{"compound": "bare, distorted (100) surface of cubic TaN", "system": "surface Ta atom (bonded to 5 N, and to 2 C of the adsorbate; 0.6 Å below the adsorbate-free surface's top heavy atom; one of 2 alike) beside intact adsorbed pyridine, adsorbate coverage of 0.65 per nm²", "method": "r2SCAN+rVV10", "remark": "the thin slab distorts; the surface is metastable, as it has a lower form", "smallest bonded Ta–N distance [Å]": 2.19, "longest Ta–N bond [Å]": 2.33, "shortest surface–adsorbate Ta–C distance [Å]": 2.63, "longest surface–adsorbate Ta–C bond [Å]": 2.67}